HSE06-D3(BJ)//r2SCAN+rVV10 run on amorphous Al2O3 with 7.2 F per nm², reaction Al(HCOO)2* + F* + HCOOH(g) → Al(HCOO)3* + HF(g) at a top Al atom (originally bonded to 2 O and 2 F), 1.11 nm² cell (remark: not checked against measurements; a state may be metastable; one patch of a glass that a learned potential made; the surface is metastable, as it has a lower form) finished: energy of reaction for ligand uptake = -0.20 eV